DFT results

| Crystal | Symmetry | System | Theory | Remark | Result | experiment |
|---|---|---|---|---|---|---|
| Pt3Cd3Sn2 | Pm | -3% biaxial strain in the (001) plane | MACE-MPA-0 (machine-learned potential) | - | energy relative to the unstrained structure 10.01 meV per atom; average in-plane stress (tensile positive) -2.612 GPa | - |
| RbO4Cl | F-43m | +1.2% biaxial strain in the (001) plane | GGA-PBE | - | mass per unit volume 2.522 g cm⁻³; ⟨dNN⟩ 1.769 Å; shortest center-to-vertex distance in the Cl coordination polyhedron 1.471 Å; longest Cl bond length in the first coordination shell 1.471 Å; (001) out-of-plane strain -0.920 % | unstrained RbO4Cl (Pnma): density = 3.01 g/cm³ |
| monoclinic Co₆Pd intermetallic | C2/m | (001) biaxial strain, ε = -1.2% | GGA-PBEsol | - | longest Pd bond length in the first coordination shell 2.562 Å; (001) out-of-plane strain 1.272 % | - |
| tetragonal Cu₂AlN₂I | I4̄m2 | - | GGA-PBE | - | formation energy per atom 0.05 eV/atom | - |
| Pd | Fm-3m | +2% biaxial strain in the (001) plane | PET-OMAD-S (machine-learned potential) | - | energy relative to the unstrained structure 2.453 meV per atom; average in-plane stress (tensile positive) 1.344 GPa | - |
| CrTaO2S2 | Cmmm | - | LDA | - | N(E) within ~0.2 eV of EF 0.403 states/eV per atom; spin polarisation in the vicinity of the Fermi level 54.44 %; largest atomic spin magnetic moment 2.598 μB | - |
| hexagonal tantalum nitride (TaN) | P6₃/mmc | - | GGA-PBEsol | - | lowest zone-center optical phonon frequency (negative if imaginary) 124.2 1/cm | - |
| tetragonal calcium lead tin oxide (CaPb₂Sn₃O₉) | P4mm | - | HSE | - | calculated direct gap Eg,dir 3.586 eV | - |
| hexagonal zinc chromium gallium oxide (Zn₄CrGaO₇) | P6₃/mmc | - | PBE+U | - | net spin moment 0.23 μB per atom | - |
| orthorhombic LiMnCO₄ | Pnma | - | PBE+U | - | net spin moment 0.00 μB per atom | - |
| rhombohedral GeSi₂N₄ | R3m | -1.2% strain applied along the [11̄00] axis | GFN1-xTB (tight binding) | doubtful | harmonic mean of the directional hole effective masses 2.988 m_e | - |
| Pb3SnTi2O9 | P4/mmm | - | PBE0 | - | calculated energy band gap 3.70 eV | - |
| monoclinic yttrium lutetium tantalum oxide (YLuTa₂O₈) | C2 | +1% strain applied along the [010] axis | MACE-MPA-0 (machine-learned potential) | - | energy relative to the unstrained structure 0.717 meV per atom; applied uniaxial stress (σ > 0 for tension) 1.880 GPa | - |
| orthorhombic HfTi₃Se₅O₃ | Pmm2 | at p = 3 GPa | MACE-MPA-0 (machine-learned potential) | - | atomic volume 18.8 Å³ per atom | - |
| calcium chloride (CaCl₂) | - | isolated sheet, uniaxially strained in-plane by -1.5%, normal to a shortest lattice vector | r²SCAN+D3(BJ) | - | electron affinity 2.20 eV | - |
| TiGeSiO6 | P2 | -2% uniaxial strain along [010] | optB88-vdW | - | calculated energy band gap 4.23 eV | - |